| Crystal | Case | Method | Remark | Co 2p3/2 chemical shift referenced to the substrate's own Co 2p3/2 line [eV] |
|---|---|---|---|---|
| bare Co(0001) surface | surface Co atom (bonded to 9 Co, and to C of the adsorbate; 0.1 Å above the adsorbate-free surface's top heavy atom; one of 3 alike) beside intact adsorbed CO, adsorption density 1.19 nm⁻² | PBEsol ΔSCF on r2SCAN+rVV10 geometries | about the mean of a spin-split line | -0.14 |